r2SCAN+U predicts that Cs3NiO2(O2)2 (P-1) (remark: the magnetic order is undecided) has a largest site-resolved magnetic moment of 0.77 Bohr magnetons, a saturation magnetization of 0.15 T and an energy of the lowest non-ferromagnetic order relative to the ferromagnetic state of 0.0 meV per magnetic atom.

r2SCAN+rVV10 predicts that Rb₃Fe₃Cl₁₃ (P2, monoclinic) (remark: the magnetic order is undecided) has a largest site-resolved magnetic moment of 3.81 Bohr magnetons, a saturation magnetization of 0.08 T and an energy of the lowest non-ferromagnetic order relative to the ferromagnetic state of -1 meV per magnetic atom.

DFT-r2SCAN predicts that Y₂Sc₅Cl₁₀ (Cm, monoclinic) has a largest site-resolved magnetic moment of 0.31 Bohr magnetons, a saturation magnetization of 0.01 T, a modulus of the electron spin polarization P(EF) of 34 % and an energy of the lowest non-ferromagnetic order relative to the ferromagnetic state of 3 meV per magnetic atom.

DFT-PBE predicts that Cr₃Pt (Pm3̄n, cubic) has a largest site-resolved magnetic moment of 1.69 Bohr magnetons, a saturation magnetization of 0.00 T, a modulus of the electron spin polarization P(EF) of 0.0 % and an energy of the lowest non-ferromagnetic order relative to the ferromagnetic state of -78 meV per magnetic atom.

r2SCAN+U gives Pb2TiReO6 (Imma) a largest site-resolved magnetic moment of 0.86 Bohr magnetons, a saturation magnetization of 0.16 T, a modulus of the electron spin polarization P(EF) of 81 % and an energy of the lowest non-ferromagnetic order relative to the ferromagnetic state of 22 meV per magnetic atom.

DFT-r2SCAN gives RaOs₂O₆ (P4/m, tetragonal) (remark: the magnetic order is undecided) a largest site-resolved magnetic moment of 0.45 Bohr magnetons, a saturation magnetization of 0.00 T and a modulus of the electron spin polarization P(EF) of 0.0 %.

DFT-HSE06 predicts that Li₂AlCrO₄ (R3̄m, rhombohedral) has a largest site-resolved magnetic moment of 2.40 Bohr magnetons, a saturation magnetization of 0.00 T and an energy of the lowest non-ferromagnetic order relative to the ferromagnetic state of -85 meV per magnetic atom.

r2SCAN+rVV10 predicts that K₂RuBr₆ (I4/mmm, tetragonal) has a largest site-resolved magnetic moment of 1.38 Bohr magnetons and a saturation magnetization of 0.00 T.

r2SCAN+U predicts that BaEu₂NiO₅ (Immm, orthorhombic) has a largest site-resolved magnetic moment of 5.98 Bohr magnetons, a saturation magnetization of 0.00 T and an energy of the lowest non-ferromagnetic order relative to the ferromagnetic state of -63 meV per magnetic atom.

DFT-r2SCAN predicts that YbHf₂Ta₃Ge₃ (I4/mmm, tetragonal) (remark: the magnetic order is undecided) has a largest site-resolved magnetic moment of 0.22 Bohr magnetons, a saturation magnetization of 0.02 T, a modulus of the electron spin polarization P(EF) of 47 % and an energy of the lowest non-ferromagnetic order relative to the ferromagnetic state of 0.0 meV per magnetic atom.

r2SCAN+U+rVV10 predicts that ordered WBr₁.₅Cl₁.₅ (Pmma, orthorhombic) has a largest site-resolved magnetic moment of 1.98 Bohr magnetons and a saturation magnetization of 0.00 T.

r2SCAN+rVV10 predicts that Na₂NiTi₅O₁₂ (Pm, monoclinic) has a largest site-resolved magnetic moment of 1.57 Bohr magnetons, a saturation magnetization of 0.00 T and an energy of the lowest non-ferromagnetic order relative to the ferromagnetic state of -15 meV per magnetic atom.

r2SCAN+U predicts that Li5Co2F12 (P312) (remark: the magnetic order is undecided) has a largest site-resolved magnetic moment of 3.16 Bohr magnetons, a saturation magnetization of 0.00 T and an energy of the lowest non-ferromagnetic order relative to the ferromagnetic state of -1 meV per magnetic atom.

r2SCAN+rVV10 predicts that GdMgPtPb (F4̄3m, cubic) has a largest site-resolved magnetic moment of 7.13 Bohr magnetons, a saturation magnetization of 0.00 T, a modulus of the electron spin polarization P(EF) of 0.0 % and an energy of the lowest non-ferromagnetic order relative to the ferromagnetic state of -24.7 meV per magnetic atom.

r2SCAN+U predicts that MnVO₃ (I4₁/amd, tetragonal) has a largest site-resolved magnetic moment of 4.01 Bohr magnetons, a saturation magnetization of 0.94 T and an energy of the lowest non-ferromagnetic order relative to the ferromagnetic state of 7 meV per magnetic atom.

DFT-r2SCAN gives FeNi₃Al₂Si₂ (P2₁, monoclinic) a largest site-resolved magnetic moment of 1.50 Bohr magnetons, a saturation magnetization of 0.00 T, a modulus of the electron spin polarization P(EF) of 0.0 % and an energy of the lowest non-ferromagnetic order relative to the ferromagnetic state of -44.9 meV per magnetic atom.

r2SCAN+rVV10 predicts that Mg₃MnTe₄ (Amm2, orthorhombic) has a largest site-resolved magnetic moment of 4.39 Bohr magnetons, a saturation magnetization of 0.00 T and an energy of the lowest non-ferromagnetic order relative to the ferromagnetic state of -27 meV per magnetic atom.

DFT-r2SCAN predicts that VBC (Cmcm, orthorhombic) has a largest site-resolved magnetic moment of 0.52 Bohr magnetons, a saturation magnetization of 0.00 T, a modulus of the electron spin polarization P(EF) of 0.0 % and an energy of the lowest non-ferromagnetic order relative to the ferromagnetic state of -7 meV per magnetic atom.

DFT-r2SCAN predicts that U2Se4S (P42/nmc) (remark: the magnetic order is undecided) has a largest site-resolved magnetic moment of 2.21 Bohr magnetons, a saturation magnetization of 0.00 T, a modulus of the electron spin polarization P(EF) of 0.0 % and an energy of the lowest non-ferromagnetic order relative to the ferromagnetic state of -2 meV per magnetic atom.

DFT-r2SCAN gives NbPO₄ (Cmcm, orthorhombic) a largest site-resolved magnetic moment of 0.61 Bohr magnetons, a saturation magnetization of 0.00 T and an energy of the lowest non-ferromagnetic order relative to the ferromagnetic state of -86 meV per magnetic atom.

r2SCAN+U predicts that MnBrF₂ (P4/mmm, tetragonal) has a largest site-resolved magnetic moment of 3.60 Bohr magnetons, a saturation magnetization of 0.60 T, a modulus of the electron spin polarization P(EF) of 100 % and an energy of the lowest non-ferromagnetic order relative to the ferromagnetic state of 57 meV per magnetic atom.

DFT-r2SCAN gives ReFeP (P6̄2m, hexagonal) a largest site-resolved magnetic moment of 1.18 Bohr magnetons, a saturation magnetization of 0.00 T, a modulus of the electron spin polarization P(EF) of 0.0 % and an energy of the lowest non-ferromagnetic order relative to the ferromagnetic state of -40 meV per magnetic atom.

r2SCAN+U+rVV10 gives MnWI₅ (C222₁, orthorhombic) a largest site-resolved magnetic moment of 4.55 Bohr magnetons, a saturation magnetization of 0.00 T and an energy of the lowest non-ferromagnetic order relative to the ferromagnetic state of -205 meV per magnetic atom.

DFT-r2SCAN gives Hf₈Fe₁₁Co₄Zn (C2/m, monoclinic) a largest site-resolved magnetic moment of 2.51 Bohr magnetons, a saturation magnetization of 0.84 T, a modulus of the electron spin polarization P(EF) of 6 % and an energy of the lowest non-ferromagnetic order relative to the ferromagnetic state of 134 meV per magnetic atom.